1. CH3CH2C(O)CCHCCHCH/Mo(110): r2SCAN+rVV10//rev-vdW-DF2 (remark: the same calculation in rev-vdW-DF2 missed its lab check) formation energy (gas-phase references: CH4, H2O, H2) 5.49 eV
2. F_O in a-InGaZnO4 (cooling rate 270 K/ps), O site, host d(O–Zn) = 1.89, 1.95, 2.10 Å and d(O–In) = 2.17 Å, EF = E_CBM, μ = ½E(F2) and ½E(O2): hybrid DFT (HSE06) (remark: a learned potential made the glass; not checked against measurements; one site in one model) formation energy of the defect in the +1 charge state -0.55 eV
3. CH2C(C)C(C)CH2O adsorbed on the Ru(0001) surface precovered with 11.8 × 10^14 O atoms/cm², surface cell area 1.02 nm²: optB88-vdW//rev-vdW-DF2 (remark: the same calculation in rev-vdW-DF2 missed its lab check on clean surfaces) formation energy (gas-phase references: CH4, H2O, H2) 9.28 eV, change in E_ads with respect to the pristine surface (positive = less strongly bound) 3.27 eV
4. atomic N adsorbed on Si-terminated tetragonal WSi2(112): rev-vdW-DF2 (remark: this method missed its lab check) ΔE_form (ref. NH3(g) and H2(g)) -0.13 eV
5. H(ads) on Ir(111) predosed with B to 21.3 atoms per nm², surface cell area 1.03 nm²: optB88-vdW//rev-vdW-DF2 (remark: the same calculation in rev-vdW-DF2 missed its lab check on clean surfaces; the surface itself rearranges; the search may have missed a lower arrangement of the layer) H2(g)-referenced formation energy -0.98 eV, change in E_ads with respect to the pristine surface (positive = less strongly bound) -0.51 eV
6. CH2NCH2 adsorbed on Si-terminated PtSi(011) (axes b < a < c): rev-vdW-DF2 (remark: this method missed its lab check) formation energy (gas-phase references: CH4, NH3, H2) 2.15 eV
7. Mo(NH)F5 adsorbed on the Mo/N-terminated (001) surface of β-Mo2N: rev-vdW-DF2 (remark: this method missed its lab check) formation energy referenced to solid Mo and gas-phase HF, NH3 and H2 -4.98 eV
8. Rh(cyclo[C(CH2)CHCHCHCH])(chd) adsorbed on Rh(211), chd: 1,3-cyclohexadiene: rev-vdW-DF2 (remark: this method missed its lab check; a bond is so stretched that an adsorbate may be little more than its pieces) formation energy relative to Rh(s), CH4(g) and H2(g) 8.88 eV
9. aluminum amidinate Al(iPr-amd)(CH3) on the NiAl (110) surface terminated by aluminum and nickel, iPr-amd: N,N'-diisopropylacetamidinate: RPBE//rev-vdW-DF2 (remark: the same calculation in rev-vdW-DF2 missed its lab check) formation energy referenced to solid Al and gas-phase CH4, NH3 and H2 8.15 eV
10. cyclo[CH(SiCl2)CHCHCHCH] adsorbed on Ni/Si-terminated NiSi(111): RPBE//rev-vdW-DF2 (remark: the same calculation in rev-vdW-DF2 missed its lab check) formation energy relative to HCl(g), SiH4(g), CH4(g) and H2(g) 4.56 eV
11. SiC adsorbed on the Al-terminated θ-CuAl2(001) surface: RPBE//rev-vdW-DF2 (remark: the same calculation in rev-vdW-DF2 missed its lab check) formation energy (gas-phase references: CH4, SiH4, H2) 2.28 eV
12. F_i in a-In-Ga-O (In:Ga = 1:1), fluoride site at q = -1, bond lengths F–In 2.17 and 2.62 Å, F–Ga 2.24 Å, EF at the CBM, referenced to ½F2: DD-PBE0 (remark: a learned potential made the glass; not checked against measurements; one site in one model; includes a lasting rearrangement of the glass) formation energy of the defect in the -1 charge state -3.34 eV